DFT results

Compound; Symmetry; Theory; Result
VCrP2; P-3m1; r²SCAN; "imaginary part of the interband dielectric function at 3 eV 12; imaginary part of the interband dielectric function at 5 eV 11"
tetragonal intermetallic Sr5Pt2Sn; No. 140; r²SCAN; "imaginary part of the interband dielectric function at 3 eV 8.3; imaginary part of the interband dielectric function at 5 eV 4.7"
LaNiGaN; P4/nmm; r²SCAN; "imaginary part of the interband dielectric function at 0.5 eV 14; imaginary part of the interband dielectric function at 0.75 eV 17; imaginary part of the interband dielectric function at 1 eV 14; imaginary part of the interband dielectric function at 1.25 eV 7.8; imaginary part of the interband dielectric function at 1.5 eV 6.5; imaginary part of the interband dielectric function at 2 eV 7.9"
tetragonal strontium copper arsenide (SrCu4As3); No. 123; r²SCAN; "imaginary part of the interband dielectric function at 0.5 eV 26; imaginary part of the interband dielectric function at 0.75 eV 16; imaginary part of the interband dielectric function at 1 eV 18; imaginary part of the interband dielectric function at 1.25 eV 15; imaginary part of the interband dielectric function at 1.5 eV 9.8; imaginary part of the interband dielectric function at 2 eV 11"
Y2AuSn3; Fmmm; r²SCAN; "imaginary part of the interband dielectric function at 3 eV 14; imaginary part of the interband dielectric function at 5 eV 7.1"
tetragonal intermetallic MgAg6In2; No. 136; r²SCAN; "imaginary part of the interband dielectric function at 3 eV 7.1; imaginary part of the interband dielectric function at 5 eV 2.9"
rhombohedral intermetallic ZnAl3; No. 166; r²SCAN; "imaginary part of the interband dielectric function at 3 eV 7.8; imaginary part of the interband dielectric function at 5 eV 1.6"
orthorhombic intermetallic VW6Cr; No. 65; r²SCAN; "imaginary part of the interband dielectric function at 0.5 eV 40; imaginary part of the interband dielectric function at 0.75 eV 34; imaginary part of the interband dielectric function at 1 eV 40; imaginary part of the interband dielectric function at 1.25 eV 39; imaginary part of the interband dielectric function at 1.5 eV 33; imaginary part of the interband dielectric function at 2 eV 26"
tetragonal gadolinium manganese silicide (GdMnSi); No. 129; r²SCAN; "imaginary part of the interband dielectric function at 0.5 eV 21; imaginary part of the interband dielectric function at 0.75 eV 24; imaginary part of the interband dielectric function at 1 eV 22; imaginary part of the interband dielectric function at 1.25 eV 23; imaginary part of the interband dielectric function at 1.5 eV 21; imaginary part of the interband dielectric function at 2 eV 17"
SrLa2As3; P-3m1; r2SCAN+rVV10; "imaginary part of the interband dielectric function at 3 eV 5.6; imaginary part of the interband dielectric function at 5 eV 7.1"
tetragonal zirconium zinc antimonide (Zr4ZnSb); No. 124; r²SCAN; "imaginary part of the interband dielectric function at 3 eV 13; imaginary part of the interband dielectric function at 5 eV 8.6"
Y2MgAg2; P4/mbm; r²SCAN; "imaginary part of the interband dielectric function at 3 eV 6.9; imaginary part of the interband dielectric function at 5 eV 5.4"